Calculated properties

According to hybrid DFT (HSE06), double perovskite Cs2AgSbBr6 (Fm-3m) has a calculated electronic band gap of 1.6 eV. Experimentally, it has a band gap of 1.64 eV (double perovskite, indirect).
At the hybrid DFT (HSE06) level, Al3InN3P (Pm, #6) shows a calculated electronic band gap of 0.8 eV.
According to HSEsol, Al7PSb6 (I-4m2, #119) has a calculated electronic band gap of 1.4 eV.
According to HLE16, Ba6Se3TeS2 (C2/m) has a calculated electronic band gap of 3.3 eV.